{"compound": "4H-silicon carbide", "system": "Be_C, at the k site of C, total magnetic moment 0 μ_B for q = +4 and 1 μ_B for q = +3", "method": "DFT-r2SCAN", "remark": "it has rearranged away from the named sites; an unsure charge correction; such barriers missed their lab check, and real ones can be far lower", "Marcus barrier height for electron trapping at the defect with charge +4 [eV]": 1.68, "classical h⁺ capture barrier (CCD curve crossing, q_initial = +3) [eV]": 0.03, "Marcus barrier height for hole trapping at the defect with charge +3 [eV]": 0.02}
{"compound": "β-silicon nitride", "space_group": "P6_3/m, #176", "system": "Si_N, on N bonded to 3 Si at 1.73 Å on average, magnetization 0 μB per cell at charge +1 and 1 μB per cell at charge 0", "method": "HISS", "remark": "one charge is never the lowest (negative U); other motions may carry the capture; such barriers missed their lab check, and real ones can be far lower", "Marcus barrier height for hole trapping at the defect with charge 0 [eV]": 1.29}
{"compound": "α-gallium nitride", "system": "(B_Ga–V_Ga) defect complex, total magnetization (μB): 3 for q = 0, 2 for q = -1, metastable minimum for q = -1", "method": "HISS", "remark": "the spin is unsure; such barriers missed their lab check, and real ones can be far lower", "Marcus barrier height for electron trapping at the defect with charge 0 [eV]": 0.77, "Marcus barrier height for hole trapping at the defect with charge -1 [eV]": 0.48}
{"compound": "2H-aluminum nitride", "system": "Ge_N, spin-polarized, total moment 2 μB at charge state +1 and 1 μB at charge state 0", "method": "DFT-r2SCAN", "remark": "such barriers missed their lab check, and real ones can be far lower", "Marcus barrier height for electron trapping at the defect with charge +1 [eV]": 1.90, "Marcus barrier height for hole trapping at the defect with charge 0 [eV]": 0.36}
{"compound": "monoclinic ZrO2", "space_group": "P21/c", "system": "Te on O's site, on the O site with 3 Zr neighbours at a mean 2.09 Å, net spin 0 μB at charge +8 and 1 μB at charge +7", "method": "HISS", "remark": "it has rearranged away from the named sites; one charge is never the lowest (negative U); an unsure charge correction; one vibration describes it poorly; other motions may carry the capture; such barriers missed their lab check, and real ones can be far lower", "Marcus barrier height for electron trapping at the defect with charge +8 [eV]": 0.15}
{"compound": "hexagonal La2O3", "space_group": "P-3m1", "system": "vacancy of La, net spin 1 μB at charge 0 and 0 μB at charge -1, in a metastable form at charge -1", "method": "DD-r2SCAN", "remark": "the same atoms are lower as another defect; from an extrapolated curve; such barriers missed their lab check, and real ones can be far lower", "Marcus barrier height for electron trapping at the defect with charge 0 [eV]": 1.47}
{"compound": "c-silicon", "system": "(V_Si–V_Si) defect complex, spin-polarized, total moment 0 μB at charge state 0 and 1 μB at charge state -1", "method": "DD-r2SCAN", "remark": "may be a broken-symmetry spin state; the spin is unsure; such barriers missed their lab check, and real ones can be far lower", "Marcus barrier height for electron trapping at the defect with charge 0 [eV]": 0.08, "Marcus barrier height for hole trapping at the defect with charge -1 [eV]": 0.38}
{"compound": "α-quartz SiO2", "space_group": "P3221", "system": "Ir on Si's site, net spin 2 μB at charge +1 and 3 μB at charge 0, in a metastable form at charge +1", "method": "DFT-HSE06", "remark": "such barriers missed their lab check, and real ones can be far lower", "Marcus barrier height for hole trapping at the defect with charge 0 [eV]": 0.06}
{"compound": "ordered Hf0.5Zr0.5O2", "space_group": "Pc, #7", "system": "Mn_Hf, spin-polarized, total moment 4 μB at charge state -1 and 5 μB at charge state -2", "method": "DFT-r2SCAN", "remark": "such barriers missed their lab check, and real ones can be far lower", "Marcus barrier height for electron trapping at the defect with charge -1 [eV]": 0.14}
{"compound": "baddeleyite-type hafnium oxide", "system": "N_O, 3-coordinate O site, mean O–Hf bond length 2.08 Å, spin-only moments 1 μB (charge +6) and 0 μB (charge +5), charge +5 in a higher-lying local minimum", "method": "DFT-HSE06", "remark": "it has rearranged away from the named sites; an unsure charge correction; the host also self-traps holes; from an extrapolated curve; such barriers missed their lab check, and real ones can be far lower", "Marcus barrier height for hole trapping at the defect with charge +5 [eV]": 0.27}
{"compound": "IGZO", "space_group": "P2/m, #10", "system": "Ga_i, ordered cation arrangement, net magnetization 1 μB (q = +2), 0 μB (q = +1), local-minimum rather than ground-state structure for q = +1", "method": "DFT-r2SCAN", "remark": "one charge is never the lowest (negative U); the same atoms are lower as another defect; from an extrapolated curve; such barriers missed their lab check, and real ones can be far lower", "Marcus barrier height for electron trapping at the defect with charge +2 [eV]": 0.11, "Marcus barrier height for hole trapping at the defect with charge +1 [eV]": 0.68}
{"compound": "diamond-cubic germanium", "system": "(N_Ge–Si_Ge) defect complex, spin-polarized, total moment 0 μB at charge state +1 and 1 μB at charge state 0", "method": "DFT-HSE06", "remark": "other motions may carry the capture; the carrier moves to other atoms on the way, and a lower barrier may exist; such barriers missed their lab check, and real ones can be far lower", "Marcus barrier height for electron trapping at the defect with charge +1 [eV]": 0.15}
{"compound": "zinc-blende SiGe", "space_group": "F-43m", "system": "interstitial vanadium (V, which isn't a vacancy), an ordered alloy, net spin 2 μB at charge +1 and 1 μB at charge 0, in a metastable form at charge +1", "method": "HISS", "remark": "a lower electronic state was found; the spin is unsure; the carrier changes its orbital on the way; such barriers missed their lab check, and real ones can be far lower", "Marcus barrier height for electron trapping at the defect with charge +1 [eV]": 0.00}
{"compound": "zinc-blende gallium arsenide", "space_group": "F-43m, #216", "system": "P_Ga, spin-polarized, total moment 0 μB at charge state +2 and 1 μB at charge state +1", "method": "DFT-HSE06", "remark": "such barriers missed their lab check, and real ones can be far lower", "Marcus barrier height for electron trapping at the defect with charge +2 [eV]": 0.25, "classical h⁺ capture barrier (CCD curve crossing, q_initial = +1) [eV]": 0.40, "Marcus barrier height for hole trapping at the defect with charge +1 [eV]": 0.37}
{"compound": "β-gallium oxide", "system": "Mn_Ga, on Ga bonded to 6 O at 2.00 Å on average, magnetization 3 μB per cell at charge +1 and 4 μB per cell at charge 0", "method": "DFT-HSE06", "remark": "such barriers missed their lab check, and real ones can be far lower", "Marcus barrier height for electron trapping at the defect with charge +1 [eV]": 0.12}
{"compound": "zinc-blende ZnS", "system": "Sn_Zn, spin-polarized, total moment 0 μB at charge state +2 and 1 μB at charge state +1", "method": "DFT-HSE06", "remark": "such barriers missed their lab check, and real ones can be far lower", "Marcus barrier height for electron trapping at the defect with charge +2 [eV]": 0.36, "classical h⁺ capture barrier (CCD curve crossing, q_initial = +1) [eV]": 0.38, "Marcus barrier height for hole trapping at the defect with charge +1 [eV]": 0.29}
{"compound": "wurtzite ZnO", "space_group": "P63mc", "system": "Li on Zn's site, net spin 1 μB at charge 0 and 0 μB at charge -1", "method": "HISS", "remark": "this level is far from its measurements; from an extrapolated curve; such barriers missed their lab check, and real ones can be far lower", "Marcus barrier height for electron trapping at the defect with charge 0 [eV]": 0.56, "classical h⁺ capture barrier (CCD curve crossing, q_initial = -1) [eV]": 0.05, "Marcus barrier height for hole trapping at the defect with charge -1 [eV]": 0.06}
{"compound": "diamond (carbon)", "system": "(Ge_C–V_C) defect complex, spin-polarized, total moment 1 μB at charge state +1 and 2 μB at charge state 0", "method": "DD-r2SCAN", "remark": "such barriers missed their lab check, and real ones can be far lower", "Marcus barrier height for hole trapping at the defect with charge 0 [eV]": 0.53}
{"compound": "disilicon dinitride oxide", "space_group": "Cmc2_1, #36", "system": "V_Si, total magnetization (μB): 0 for q = -2, 1 for q = -3, metastable minimum for q = -3", "method": "DD-r2SCAN", "remark": "a lower electronic state was found; other motions may carry the capture; the carrier changes its orbital on the way; one vibration describes it poorly; such barriers missed their lab check, and real ones can be far lower", "Marcus barrier height for hole trapping at the defect with charge -3 [eV]": 0.12}
{"compound": "alpha-Al2O3", "space_group": "R-3c", "system": "interstitial Ru, net spin 2 μB at charge 0 and 1 μB at charge -1", "method": "HISS", "remark": "the spin is unsure; a lower electronic state was found; one charge is never the lowest (negative U); one vibration describes it poorly; from an extrapolated curve; such barriers missed their lab check, and real ones can be far lower", "Marcus barrier height for electron trapping at the defect with charge 0 [eV]": 0.11, "Marcus barrier height for hole trapping at the defect with charge -1 [eV]": 1.77}